Formula; Symmetry; System; Functional; Remark; Result
otherwise H-covered Si(001)-2×1; -; reaction PH3(g) → PH2* + H* (dissociative adsorption) at the two atoms of one dimer (bare Ge and bare Ge), 2.36 nm² cell; r2SCAN+rVV10; not checked against measurements; "adsorption energy before reaction (negative if bound) -0.98 eV; reaction energy (from the separated reactants to the product) -1.84 eV"
diamond-cubic Ge; Fd-3m; vacancy of Ge next to interstitial H, net spin 1 μB at charge 0 and 0 μB at charge -1; HISS; "the spin is unsure; a lower electronic state was found; from an extrapolated curve; such barriers missed their lab check, and real ones can be far lower"; classical capture barrier from the configuration-coordinate curves (hole capture at charge -1) 0.08 eV
homogeneous gas reaction RuOF4 + CH3 → RuOF3 + CH3F (abstraction route); -; -; PW6B95-D3(BJ)//ωB97X-D3(BJ); the same calculation in ωB97M-V missed its lab check on transition metals' reaction enthalpies; reaction enthalpy at 298 K -189.9 kJ/mol
aqueous complexation reaction [In(H2O)6]3+ + CH4N2S = [In(CH4N2S)(H2O)5]3+ + H2O; -; ligand, in any protonation state: thiourea; ωB97M-V/C-PCM//B3LYP-D4 with no outer waters; the same calculation in ωB97M-V/SMD missed its lab check; log10 of the binding constant at 25 °C 5.9
NH2/H-terminated AlN(10-10) (one NH2 per surface Al, one H per surface N); -; reaction NH2* + H2S → SH* + NH3 (surface group's replacement), 0.93 nm² cell; HSE06-D3(BJ)//r2SCAN+rVV10; -; "calculated gap of the thin slab with its surface states (before the step) 4.91 eV; highest occupied level of the slab (before the step, relative to vacuum) -5.93 eV; lowest unoccupied level of the slab (before the step, relative to vacuum) -1.01 eV; calculated gap of the thin slab with its surface states (after the step, with any gaseous product gone) 4.84 eV; highest occupied level of the slab (after the step, with any gaseous product gone, relative to vacuum) -6.30 eV; lowest unoccupied level of the slab (after the step, with any gaseous product gone, relative to vacuum) -1.46 eV"
amorphous InGaZnO_x (In/Ga/Zn molar ratio 4/1/1); -; "Ga atom (bonded to 4 O; 3.10 Å from the defect) at interstitial H (charge +1; as a hydroxyl; nearest metals In at 2.5 Å, In at 2.6 Å, In at 2.8 Å, Ga at 3.1 Å and In at 3.1 Å)"; LAK on r2SCAN geometries; "such values missed their lab check; a learned potential made the glass"; quadrupole coupling C_Q of ⁷¹Ga 15.3 MHz
V_O in a-In-Ga-O (In:Ga = 3:1); -; 180-atom sample no. 7; HISS + transition-state theory with r2SCAN prefactors; "a learned potential made the glass; not checked against measurements"; "log10 of the defect's diffusivity in cm²/s (charge +2, at 100 °C) -24.4; log10 of the defect's diffusivity in cm²/s (charge +2, at 200 °C) -19.8; log10 of the defect's diffusivity in cm²/s (charge +2, at 300 °C) -16.9; log10 of the defect's diffusivity in cm²/s (charge +2, at 400 °C) -14.8"
amorphous oxide of Ga and Zn in the atomic ratio 1:5; -; O atom (of those within 4 Å) whose 1s level changes most at an O vacancy holding one H (charge +1); DFT (r2SCAN); "such values missed their lab check; a learned potential made the glass; some sites include a lasting rearrangement of the glass"; "size of the quadrupole coupling C_Q of ¹⁷O (mean over 6 sites) 4.05 MHz; size of the quadrupole coupling C_Q of ¹⁷O (lowest of 6 sites) 2.00 MHz; size of the quadrupole coupling C_Q of ¹⁷O (highest of 6 sites) 6.14 MHz; scatter (1σ) of the size of the quadrupole coupling C_Q of ¹⁷O (over 6 sites) 1.71 MHz"
amorphous SiO2 with 4.1 OH per nm²; -; "reaction O-H* + HfCp(OMe)3 → O-Hf(C5H5)(OMe)2* + MeOH (HfCp(OMe)3 = (cyclopentadienyl)trimethoxohafnium) at a full inhibitor layer of acetic acid (bound by AcOH + OH* → C2H3O2* + H2O; 3.4 per nm²), less one molecule per cell,, 1.45 nm² cell, gas at 10 Pa"; transition-state theory on rev-vdW-DF2//r2SCAN+rVV10; "not checked against measurements; one patch of a glass that a learned potential made; the slab has a lower form; with estimated vibrations"; "Arrhenius activation energy of the reaction from the adsorbed state (250 °C) 0.42 eV; log10 of the rate constant of the reaction from the adsorbed state in s⁻¹ (250 °C) 9.1; log10 of the reverse rate constant in s⁻¹ (250 °C) 8.0; log10 of the reaction probability per collision (250 °C) -4.6"
gas-phase ligand exchange Cu(iPr-amd) + Al(CH3)3 → Cu(CH3) + Al(iPr-amd)(CH3)2; -; iPr-amd: N,N'-diisopropylacetamidinate; PW6B95-D3(BJ)//ωB97X-D3(BJ); not checked against measurements; reaction enthalpy at 298 K -128.5 kJ/mol
dissociative ionization of gaseous Co(CO)(NO)(PH3) to Co(CO)(PH3)⁺ + NO + 2e⁻ by electron impact; -; -; B2GP-PLYP-D3(BJ)//ωB97X-D3(BJ); not checked against measurements; thermochemical threshold energy at 0 K 7.62 eV
clean copper (111) versus OH-terminated amorphous SiO2 (4.1 OH/nm²); -; "initial uptake of dichlorobis(cyclopentadienyl)hafnium after the inhibitor bis(dimethylamino)dimethylsilane (100 Pa; a full layer wherever it stays), precursor at 10 Pa"; transition-state theory on r2SCAN+rVV10 (no better than guessing on published processes); "this method missed its lab check on sticking probabilities; first steps on ideal surfaces, not a film's selectivity; one patch of a glass that a learned potential made; the limits are for a further step that takes 1 s or no time; the reference surface relaxed to a lower form; the slab has a lower form; this approach missed its lab check on selectivity; uptake on Cu(111) may be too high; uptake on SiO2 may be too high"; "lower limit of log10 of the uptake rate on Cu(111) over that on SiO2 (150 °C) 14.1; lower limit of log10 of the uptake rate on Cu(111) over that on SiO2 (250 °C) 9.9; lower limit of log10 of the uptake rate on Cu(111) over that on SiO2 (350 °C) 8.6; upper limit of log10 of the uptake rate on Cu(111) over that on SiO2 (150 °C) 17.2; upper limit of log10 of the uptake rate on Cu(111) over that on SiO2 (250 °C) 15.3; upper limit of log10 of the uptake rate on Cu(111) over that on SiO2 (350 °C) 13.7"
bare Mo(110); -; "bis(ethylbenzene)molybdenum adsorbed on a full inhibitor layer of butanethiol (bound by BuSH → C4H9S* + ½ H2; 5.9 per nm²), 1.54 nm² cell, gas at 10 Pa"; transition-state theory on r2SCAN+rVV10; "not checked against measurements; a structure isn't fully relaxed; with estimated vibrations"; log10 of the equilibrium fractional coverage by the intact molecule, ignoring reactions (250 °C) -10.9
bare a-HfO2; -; "reaction MoO2Cl2 → MoO2Cl* + Cl* at a full inhibitor layer of butanethiol (bound by BuSH → C4H9S* + H*; 0.8 per nm²), 1.19 nm² cell, gas at 10 Pa"; transition-state theory on HSE06-D3(BJ)//r2SCAN+rVV10; "not checked against measurements; an unconfirmed saddle; one patch of a glass that a learned potential made; with estimated vibrations"; "Arrhenius activation energy of the reaction from the adsorbed state (400 °C) 1.15 eV; log10 of the rate constant of the reaction from the adsorbed state in s⁻¹ (400 °C) 4.6; log10 of the reverse rate constant in s⁻¹ (400 °C) 3.8; log10 of the forward rate per site in s⁻¹, ignoring the reverse reaction (400 °C) 4.0"
amorphous InGaZnO_x (In/Ga/Zn molar ratio 3/1/2); -; "O atom (neighbours Zn at 2.00 Å (which has 4 O), In at 2.12 Å (5 O), In at 2.16 Å (4 O), Zn at 2.49 Å (5 O); 2.7 Å from the defect) at an O vacancy (charge +1; the missing O was bonded to 3 In and 1 Zn; nearest metals Zn at 1.7 Å, In at 2.1 Å, In at 2.4 Å, In at 2.7 Å and In at 3.4 Å)"; HSE06 on r2SCAN geometries; "a learned potential made the glass; it may ionize in a larger cell; this form is never the stable one in HSE06"; "net s spin on the atom (in its PAW sphere) 0.008 electrons; net p spin on the atom (in its PAW sphere) 0.087 electrons"
reduced-density amorphous InGaZnO4 (ρ = 5.53 g cm⁻³); -; In atom (bonded to 6 O at 2.11 to 2.40 Å), defect-free, quenched sample 4; LAK on r2SCAN geometries; "such values missed their lab check, which had only other elements; a learned potential made the glass"; quadrupole coupling C_Q of ¹¹⁵In 217 MHz